1. MnHfC (P6̄2m), -2.4% biaxial strain parallel to (0001): PBEsol density of states N(E) averaged over approximately EF ± 0.2 eV 0.719 states/eV per atom, strain energy 23.98 meV per atom, average in-plane stress (σxx + σyy)/2 (tensile > 0) -14.19 GPa
2. CoNi4Au3 (Cmmm): r²SCAN+rVV10 calculated bandgap 0.00 eV